{"formula": "interstitial H in the subsurface region of the Si/Ti-terminated C54 TiSi2(131) surface", "case": "a < b < c setting, H coverage 1.4 nm⁻², lowest-energy site ≤ 2.15 Å deep", "xc": "rev-vdW-DF2", "remark": "this method missed its lab check on pure metals", "absorption energy (H taken from gaseous ½ H2, negative if exothermic) [eV]": 0.41, "energy relative to H on the surface [eV]": 0.69}
{"formula": "the reaction SiH3Cl* → SiH2Cl* + H* on Ru/Si-terminated CsCl-type RuSi(110) precovered with 14.4 Si per nm²", "case": "0.97 nm² cell", "xc": "harmonic transition-state theory on r2SCAN+rVV10//rev-vdW-DF2", "remark": "the same calculation in rev-vdW-DF2 missed its lab check on clean surfaces' barriers; the surface itself rearranges", "log10 of the backward rate constant in s⁻¹ (300 °C, per site at unit coverages)": 3.5}
{"formula": "reaction Rh(CH2CHCH2)* → Rh* + CH2CHCH2* on Al/Rh-terminated RhAl(110) precovered with 3.0 Cl per nm²", "case": "surface cell area 1.01 nm²", "xc": "rev-vdW-DF2", "remark": "DFT didn't follow the whole path", "Rh-C distance in the transition state (breaking bond) [Å]": 2.34, "magnitude of the transition state's imaginary frequency (rigid slab) [cm-1]": 119, "net Bader charge on the adsorbate in the transition state [e]": -1.06, "zero-point correction to the forward barrier [eV]": -0.09}
{"formula": "oxidation of the Si–Ge bond in the SiGe cluster model Si(OH)2F-GeH3 by HO2⁻ in water", "case": "stepwise oxidation mechanism, 3 additional explicit waters, etchant concentration 1 mol/L", "xc": "LC-ωPBE-D3(BJ)/SMD//B3LYP-D4", "remark": "this method missed its lab check; the vibrations don't confirm a saddle", "Gibbs energy of the first transition state relative to the separated reactants (Si-O forms, 25 °C) [kJ/mol]": 16.5}
{"formula": "α-quartz SiO2", "sg": "P3221, No. 154", "case": "Mg–Na complex (Mg_{Si}–Na_{i}), charge 0, spin 1/2, about C1 symmetry, nucleus: Mg with 4 O at 1.82 to 1.97 Å, part of the defect, 1.97 Å from the atom with the most spin", "xc": "PBEsol on HSE06 geometries", "remark": "the sign means little, as η is near 1", "quadrupole coupling eQVzz/h of ²⁵Mg [MHz]": -18.2}
{"formula": "m-HfO2", "case": "Sr dopant on a Hf site (Sr_{Hf}), charge -1, spin 1/2, about C1 symmetry, nucleus: Sr with 7 O at 2.28 to 2.48 Å, part of the defect, 2.38 Å from the atom with the most spin", "xc": "HSE06", "remark": "this charge is never the stable one; the isotropic part lacks core polarization", "principal ⁸⁷Sr hyperfine value (smallest in size) [MHz]": -11.4, "principal ⁸⁷Sr hyperfine value (middle in size) [MHz]": -11.4, "principal ⁸⁷Sr hyperfine value (largest in size) [MHz]": -28.0}
{"formula": "α-AlF3(01-12), 5c site", "case": "top Al atom (originally bonded to 5 F) carrying 2 OH (the surface has 2 F fewer), 1.92 nm² surface cell", "xc": "r2SCAN+rVV10", "Bader charge of the Al atom [e]": 2.63, "total Bader charge of the ligands [e]": -1.69, "outward displacement of the Al atom [Å]": 0.01, "length of the Al atom's shortest bond to the surface [Å]": 1.74, "number of the Al atom's remaining bonds to the surface": 3}
{"formula": "cubic Cu", "sg": "Fm-3m, No. 225", "case": "pair of substitutional Ni and F atoms on the Cu sublattice, supercell of 108 sites, pair 3.99 Å apart on sites 3.57 Å apart, no host atom adjacent to both", "xc": "r²SCAN", "remark": "this method missed its lab check on indium's pairs in Cu and Ag", "binding energy (positive if they attract) [eV]": 0.003}
{"formula": "amorphous Si3N4 with 4.3 NH2 and 4.3 NH per nm²", "case": "etch step (*N)SiF3 + HF(g) + HF(g) → *NH + HF(g) + SiF4(g) (HF breaking the last Si-N back bond, with a second HF as the proton's relay; once the site has reacted with 2 HF), initial first coordination shell of one Si: F at 1.58, 1.58, 1.58 Å and N at 1.67 Å, in-plane cell area 1.16 nm²", "xc": "r2SCAN+rVV10", "remark": "not checked against measurements; its edge-sharing tetrahedra may be unusually reactive; one patch of a glass that a learned potential made; one site of one small amorphous model; the surface is metastable, as it has a lower form", "reaction energy (from the separated reactants to the separated products) [eV]": -0.17, "reaction energy (from the separated reactants to the adsorbed products, before desorption) [eV]": -1.24, "desorption energy of both gaseous products [eV]": 1.07}
{"formula": "diffusion of the interstitial N along the coincidence interface of C54 TiSi2(001) with Ta-terminated WC-type TaN(0001)", "case": "coincidence cell of 7:19 surface cells, in-plane misorientation 4.2°, TaN slab strained by -1.2% and -1.8%, a axis shortest and c axis longest", "xc": "RPBE", "remark": "the same calculation in r2SCAN missed its lab check; an idealized interface; not relaxed in its magnetic state", "migration barrier (along [110]) [eV]": 2.09, "migration barrier (in the plane, perpendicular to [110]) [eV]": 2.09, "migration barrier in the easiest direction minus the bulk's [eV]": 1.27, "migration barrier in the easiest direction minus the bulk's, plus the segregation energy [eV]": -0.90}
{"formula": "a-InGaZnO4 with 6.9 surface OH sites per nm²", "case": "band of the Ga-O stretch of OH bonded to Ga (mixed with the Sn-O stretch of O bonded to Ga, In and Sn; Ga-O stretch of O bonded to Ga, In and Sn; 2 modes per cell) at the reacting site after the step O-SnMe3* + H2O → O-SnMe2(OH)* + CH4 (earlier: SnMe4 binds at O-H and loses Me as CH4), cell area 1.2 nm²", "xc": "PBEsol", "remark": "one small patch, and a learned potential made the glass; another conformer than in r2SCAN+rVV10; the product may have lower forms", "mean length of the stretching bonds [Å]": 1.812}
{"formula": "beryllium-doped Hf0.5Zr0.5O2 in the polar Pca2_1 phase, Be on 3.12% of cation sites with compensating V_O on 1.56% of O sites", "case": "biaxially strained (0%) (001) film, single Zr16Hf15BeO63 SQS, coherent polarization reversal by exchange of the polar and nonpolar spacer layers", "xc": "HSE06 on r2SCAN+rVV10 geometries", "calculated band gap (at the transition state) [eV]": 5.68}
{"formula": "an N vacancy near the interface of Si3N4 on GaN(1-100)", "case": "1.3 Å into the amorphous Si3N4 from interface 2, at a site bonded to 3 Si", "xc": "HSE06", "remark": "one site in one model", "net spin moment (charge state 0) [μB]": 1, "shortest distance across the vacancy, Si-Si (charge state 0) [Å]": 2.58, "largest Hirshfeld spin of one atom, on Si (charge state 0) [μB]": 0.30}
{"formula": "clean AlN(10-10) slab", "case": "C atom (in C12H10Co2O6; bonded to O and Co; one of 3 alike) of reacted dicobalt hexacarbonyl tert-butylacetylene (rearranged), θ = 0.59 nm⁻²", "xc": "r2SCAN ΔSCF on r2SCAN+rVV10 geometries", "remark": "not checked against measurements; other products may be lower", "initial-state part of the C 1s shift (relative to C bonded to O and Co in gaseous CCTBA, a mean over 6 such atoms) [eV]": 0.30}
{"formula": "monoclinic BiSbTe3", "sg": "P2/m, No. 10", "case": "Mn dopant on a Bi site (Mn_{Bi}), chemically ordered alloy", "xc": "r2SCAN+rVV10 with HSE06 band edges", "remark": "a further charge may be stable; this method missed its lab check", "highest stable charge [e]": 0.00, "lowest stable charge [e]": -1}
{"formula": "perovskite CaTiO3 with 1 In_Ti and 1 Nb_Ti substitutions in 8 formula units", "case": "lowest-energy configuration found, zero stress, space group P1, pseudocubic axes with a ≤ b ≤ c", "xc": "LDA", "remark": "not checked against measurements; includes local shifts around the defects", "mean polar displacement of Ti along a [Å]": 0.010, "mean polar displacement of Ti along b [Å]": 0.019, "mean polar displacement of Ti along c [Å]": 0.049}